Computed values

TeSe2 (space group P1) by WC (remark: doubtful: it includes the strain energy of another functional's geometry) → mixing enthalpy (reference states: Te and Se, both in space group P3121) -38.54 meV atom⁻¹